DFT results

1. trisodium orthovanadate (I-42m), (100)-oriented surface, 5.0 Å thick layer: r2SCAN electron affinity 1.42 eV
2. rutile (titanium(IV) oxide), (101)-oriented surface, 9.9 Å thick layer: PBEsol electron affinity 4.60 eV [observed: TiO2 (rutile, P42/mnm): electron affinity 3.9 eV (approximate)]
3. GeBiSbSe4 (R3m), ultrathin sheet, 1 ML: PW91 (remark: doubtful) electron affinity 5.70 eV
4. GeSi2C2Sn (P3m1), (11-20)-oriented surface, 3.5 Å thick layer: PBE electron affinity 4.06 eV